Calculated properties

ωB97X-D3(BJ) gives the transition state of the gas-phase ligand exchange GeH3CH3 + Al(CH3)3 → GeH2(CH3)2 + AlH(CH3)2 (singlet path) a r_Ge–H (breaking bond) of 1.82 Å, a Mayer bond order of the breaking Ge–H bond of 0.38, a r_Al–C (breaking bond) of 2.09 Å, a Mayer bond order of the breaking Al–C bond of 0.67, a bond-forming Ge···C distance of 2.37 Å and a Mayer's bond order for the nascent germanium-carbon bond of 0.46.

HSE06 on r²SCAN geometries gives an O atom (bonded to 3 In and 1 Zn; 3.29 Å from the defect) at interstitial H (charge -1; as a hydroxyl; nearest metals In at 2.6 Å, In at 2.8 Å, In at 2.8 Å, In at 2.8 Å and In at 2.8 Å) in amorphous In-Zn oxide (In:Zn = 5:1) (remark: such values missed their lab check; a learned potential made the glass; it may ionize in a larger cell; metals trap two of the electrons, and in HSE06 such forms are almost never as stable as charge +1; includes a lasting rearrangement of the glass) a ¹⁷O quadrupolar coupling constant C_Q of 2.79 MHz.

HSE06 on r²SCAN geometries gives an O atom (bonded to 2 In and 2 Ga at 1.97 to 2.17 Å) in amorphous In-Ga-Zn oxide (In:Ga:Zn = 1:4:1) (defect-free, quenched sample 4) (remark: such values missed their lab check; a learned potential made the glass; the sign means little, as η is near 1) a ¹⁷O quadrupolar coupling constant C_Q of -1.72 MHz.

DD-PBE0 on HSE06 geometries gives a Cd-for-Si substitution (CdSi) in zinc blende Si0.5Ge0.5 (an ordered alloy, charge 0, spin 1, about C3v symmetry, nucleus: Ge with 3 Si at 2.36 to 2.38 Å and 1 Cd at 2.60 Å, with the most spin, mean of 3 alike) (remark: the ground state is unsure; probably depends on the cell's size) a ∫(ρ↑ − ρ↓) dV over the atom's Voronoi cell of 0.191 electrons.

detailed balance with unit sticking on rev-vdW-DF2 predicts that AlH2(dmap) adsorbed on Ni(111) (dmap: 1-dimethylamino-2-propoxide) (remark: this method missed its lab check on binding energies; some starts fell apart, so it may be short-lived) has a log₁₀ of the desorption rate coefficient in s⁻¹ at 200 °C of -7.2, a log₁₀ of the desorption rate coefficient in s⁻¹ at 300 °C of -2.8 and a log₁₀ of the desorption rate coefficient in s⁻¹ at 400 °C of 0.2.

DFT-HSE06 gives Pd on Zr's site in monoclinic ZrO2 (space group P21/c) (net spin 1 μB at charge +1 and 0 μB at charge 0) (remark: the same atoms are lower as another defect) an offset ΔQ of the potential energy curve minima for charge states +1 and 0 of 2.58 amu^½ Å and a largest atom displacement on changing charge state, +1/0 of 0.17 Å.

PBEsol on HSE06 geometries predicts that the complex formed by an Al-for-Hf substitution and a N-for-O substitution (AlHf–NO) in ordered Hf0.5Zr0.5O2 (space group Pc) (polar orthorhombic phase, Hf and Zr in alternate (001) planes, charge +3, spin 1/2, on the O site with 2 Hf and 1 Zr at a mean 2.11 Å, about C1 symmetry, nucleus: O with 1 Al at 1.89 Å, 1 Hf at 2.15 Å and 2 Zr at 2.23 to 2.28 Å, 2.61 Å from the atom with the most spin) has a ¹⁷O isotropic hyperfine coupling constant of -0.36 MHz, an A_dip(¹⁷O) (A∥ = A_iso + 2A_dip) of -2.06 MHz, a CQ(¹⁷O) of -1.75 MHz and a ∫(ρ↑ − ρ↓) dV over the atom's Voronoi cell of 0.012 electrons.

DFT-r2SCAN predicts that an O vacancy near the (0001)-oriented 4H-SiC/Al2O3 interface (0.8 Å into the amorphous Al2O3 from interface 1, the Si face, (0001), of 4H-SiC against Al2O3, total charge +2, reaction: H in the O vacancy + H on a nearby anion → the vacancy + H2) (remark: one path at one site in one model; only H's modes are counted, with one too many at the saddle; not checked against measurements) has a ZPE correction to the forward barrier (H) of -0.153 eV, a ΔE_ZPE‡ (forward, D) of -0.108 eV, a zero-point energy correction to the reverse barrier for hydrogen of -0.021 eV, a zero-point shift of the backward barrier, ²H of -0.015 eV, a change in reaction energy due to zero-point energy, for hydrogen of -0.131 eV and a difference in zero-point energy between products and reactants, with deuterium of -0.093 eV.

r²SCAN+rVV10 gives the TaN/o-Hf0.5Zr0.5O2/TaN stack in short circuit ((001)-oriented Pca2_1 film, Ta-terminated (111) electrodes) (8 cation planes thick, ordered alloy, rock-salt TaN strained to fit the film, abrupt single-domain model, polarization counted from cubic fluorite, with 1/2 O added and 1/2 H added for each outermost cation at its top interface, polarized away from the top interface, planes counted from the interface that the polarization points away from) (remark: not checked against measurements; an electrode reconstructed) a Fermi-level density of states of cation layer 1 of 0.069 per eV per cation, a Fermi-level density of states of cation layer 2 of 0.0061 per eV per cation, a Fermi-level density of states of cation layer 3 of 0.00073 per eV per cation, a Fermi-level density of states of cation layer 4 of 7.8e-05 per eV per cation, a Fermi-level density of states of cation layer 5 of 5.7e-05 per eV per cation and a Fermi-level density of states of cation layer 6 of 0.00065 per eV per cation.

DFT-r2SCAN gives the complex formed by a N-for-Se substitution and a Ta-for-W substitution (NSe–TaW) in 2H-WSe2 (2H polytype, at the measured lattice, charge 0, Cs symmetry, local vibrational mode: the 3rd highest of 4) a harmonic wavenumber shift Δν for ¹⁵N-for-¹⁴N substitution at the defect's nitrogen atom of -18.3 cm^-1.

RPBE//rev-vdW-DF2 gives CH3CH(CH3)OH* → CH3CH(CH2)OH* + H* on Ir(111) with 1.9 hfac ligands per nm² preadsorbed (1.61 nm² cell, hfac: hexafluoroacetylacetonate) (remark: the clean surface's cell may differ in width) a transition-state energy relative to that on the clean surface, both referenced to the gas phase of 0.57 eV.

DFT-PBEsol gives a (111) superlattice of perovskite SrTiO3 and BaZrO3 (2 and 2 cation planes in turn, stress-free, space group P1, pseudocubic axes a ≤ b ≤ c) (remark: the same calculation in r2SCAN+rVV10 missed its lab check; functionals disagree on how polar it is; the cell is polar, so this may be a frozen ferroelectric's response; omits the quantum motion that keeps real SrTiO3 non-polar) an a-axis soft-mode frequency of 32 cm^-1, a soft-mode frequency along the b axis of 36 cm^-1, an ω_soft (E ∥ c) of 32 cm^-1, a proportion of the ionic dielectric response along a arising from the soft phonon of 0.27, a proportion of the ionic dielectric response along b arising from the soft phonon of 0.37 and a fractional soft-mode contribution to ε_ion along c of 0.32.

r²SCAN+rVV10 predicts that a (V_O + 2F) defect near the interface of amorphous SiO2 with a MoS2 monolayer (1.8 Å into the amorphous SiO2 from interface 1) (remark: one site in one model; shallow levels aren't counted) has a stable charge state across the band gap of monolayer MoS2 of 0.00 e.

PBEsol (partly with r²SCAN force constants) + T-matrix and Boltzmann transport predicts that the P interstitial (P_i) in bixbyite In2O3 (space group Ia-3) (charge +5, no free-carrier scattering, 1e20 defects/cm³) (remark: the same calculation in r2SCAN missed its lab check on dopants that give free carriers; the defect's scattering is probably a little low; rough, as an atom is too loosely held to be harmonic) has a lattice thermal conductivity κL at 300 K with the defect modeled as a massless force-constant perturbation of 4.30 W/m·K.

r²SCAN+rVV10 predicts that a surface Si atom (bonded to 4 Ti and 2 Si, and to Si of the adsorbate; level with the adsorbate-free surface's top heavy atom; one of 2 alike) beside intact adsorbed SiCl2 on pristine (001) facet of C54-type TiSi2 (coverage 0.64 per nm²) (remark: the thin slab distorts; the surface is metastable, as it has a lower form; at best metastable, as a reacted form is lower) has a minimum bond distance r_min(Si–Ti) of 2.53 Å, a longest Si–Ti bond length of 3.03 Å, a Si-Si bond distance of 2.55 Å and a bond distance r(Si–Si) to the adsorbate of 2.24 Å.

transition-state theory on HSE06-D3(BJ)//r²SCAN+rVV10 gives the etch step (*O)2SiF2 + CF3(g) → (*O)SiF2(CF3) + *O• (CF3• breaking the Si-O back bond, from the Si side) on a-SiO2 with F at an areal density of 4.1 × 10¹⁴ cm⁻² (at a site with one Si that starts bonded to F at 1.56, F at 1.58, O at 1.60 and O at 1.61 Å, whose 1.61 Å bond breaks, 1.45 nm² cell) (remark: this method missed its lab check on barriers; a lower path may exist; one patch of a glass that a learned potential made; one site of one small amorphous model; semilocal DFT tends to lower or remove radicals' barriers; the surface is metastable, as it has a lower form) a log10 of the rate constant in s⁻¹ for reaction from the adsorbed state at 25 °C of -37.2 and a log10 of the rate constant in s⁻¹ for reaction from the adsorbed state at 250 °C of -16.1.

HSE06 on r²SCAN geometries gives a Zn atom (with a share of the trapped electrons; neighbours O at 1.95 and 2.01 Å; nearest metal Zn at 2.43 Å; 1.57 Å from the defect) at an O vacancy (charge 0; the missing O was bonded to 1 In, 1 Ga and 2 Zn; nearest metals Zn at 1.6 Å, Zn at 1.6 Å, In at 2.0 Å, Ga at 2.3 Å and Zn at 3.3 Å) in amorphous indium gallium zinc oxide with an atomic ratio of In:Ga:Zn = 2:1:3 (remark: such values missed their lab check; a learned potential made the glass) a ⁶⁷Zn quadrupolar coupling constant C_Q of 38.0 MHz and an asymmetry parameter of the nuclear quadrupole interaction of 0.48.

HISS gives interstitial In in zinc-blende InP (space group F-43m) (net spin 1 μB at charge +2 and 0 μB at charge +1) an offset ΔQ of the potential energy curve minima for charge states +2 and +1 of 1.64 amu^½ Å and a largest atom displacement on changing charge state, +2/+1 of 0.08 Å.

HSE06 (relaxed in HSE06) gives F on O's site in amorphous InGaZnO4 of low density (5.53 g/cm³) (at an O site originally bonded to Ga at 1.90 Å, Zn at 2.02 Å, In at 2.11 Å, Zn at 2.12 Å) (remark: a learned potential made the glass; not checked against measurements; one site in one model; one of its charges may have a lower form; the ion has left its site, so it's more like an interstitial near a neutral vacancy; it settled at another place or with other bonds; includes a lasting rearrangement of the glass) a (−/+) transition level below the conduction band of -0.45 eV.

r²SCAN on r²SCAN+rVV10 geometries gives an N atom (bonded to 2 C and Ti; one of 2 alike) of intact adsorbed Ti(NMe2)4 on clean GaN(10-10) slab (coverage 1.01 per nm²) (remark: partly dissociated, with a bond stretched by over 18%) a Q_Bader of N (ground state) of -1.22 e, a Bader charge of N with the core hole (hole charge included) of -1.18 e, a ΔN_Bader of the adsorbate (core-hole state minus ground state, overestimates charge transfer) of 0.27 and a CLS_max − CLS_min for N 1s over like atoms (initial state) of 0.14 eV.

RPBE//rev-vdW-DF2 predicts that the reaction N2H4* → 2 NH2* on Rh(211) precovered with 1.7 hfac per nm² (1.78 nm² cell, hfac: hexafluoroacetylacetonate) (remark: the layer has a lower arrangement that the search missed; the search may have missed a lower arrangement of the layer) has a reverse barrier height, Eb,rev, from products at infinite separation on the surface of 2.23 eV.

DFT-HSE06 predicts that carbon in place of silicon close to where SiO2 meets the polar surfaces of the 4H polytype of SiC (2.3 Å into the amorphous SiO2 from interface 2, the C face, (000-1), of 4H-SiC against SiO2, at a site bonded to 4 O) (remark: one site in one model; a metastable level; includes a wider rearrangement of the stack; involves a charge that breaks a bond of the interface's own; not converged with the cell's size; this method missed its lab check) has a vertical (-1 → -2) level relative to the valence band maximum of 4H-SiC of 2.95 eV, an E_relax after vertical transition (-1 → -2) of 0.46 eV, a vertical (-2 → -1) level relative to the valence band maximum of 4H-SiC of 1.77 eV, an E_relax after vertical transition (-2 → -1) of 0.72 eV and a total mass-weighted displacement, -1/-2 of 2.3 amu^½ Å.

rev-vdW-DF2 gives adsorbed CH2 on Al-terminated Ni2Al3(10-11) a shortest adsorbate-to-substrate C–Al bond distance of 2.01 Å and a C–H bond distance in the adsorbate of 1.10 Å.

LAK on r²SCAN geometries predicts that an H atom (neighbours Zn at 1.62 Å (which has 3 O), Zn at 1.66 Å (3 O); nearest O at 2.44 and 2.91 Å) at an O vacancy holding one H (charge -1; as H on metal; the missing O was bonded to 5 Zn; nearest metals Zn at 2.0 Å, Zn at 2.0 Å, Zn at 2.2 Å, Zn at 2.4 Å and Zn at 2.5 Å) in Ga-Zn-O in the amorphous phase (Ga:Zn at. ratio 1:5) (remark: such values missed their lab check, which had only other elements; a learned potential made the glass; it may ionize in a larger cell; metals trap two of the electrons, and in HSE06 such forms are almost never as stable as charge +1) has a ²H quadrupole coupling constant C_Q of 0.079 MHz and an asymmetry parameter of the nuclear quadrupole interaction of 0.36.